DFT results

## (11-20)-oriented KSn2AsBr2 surface in P-6m2, d_slab = 6.3 Å
PBEsol results
nearest-neighbor distance averaged over all atoms: 2.927 Å
z_max − z_min of the slab's atomic positions: 4.725 Å
shortest interatomic contact: 2.682 Å

## orthorhombic LaScO3 in Pnma, (100) surface, 5.8 Å film
PBEsol results
nearest-neighbor distance averaged over all atoms: 2.072 Å
z_max − z_min of the slab's atomic positions: 4.682 Å
shortest interatomic contact: 1.979 Å

## (001)-oriented C49 HfSi2 surface, d_slab = 5.5 Å
PBEsol results
nearest-neighbor distance averaged over all atoms: 2.524 Å
z_max − z_min of the slab's atomic positions: 3.828 Å
shortest interatomic contact: 2.372 Å

## (001)-oriented rocksalt CsI surface, d_slab = 3.8 Å
PBEsol results
nearest-neighbor distance averaged over all atoms: 3.822 Å
z_max − z_min of the slab's atomic positions: 0.000 Å
shortest interatomic contact: 3.822 Å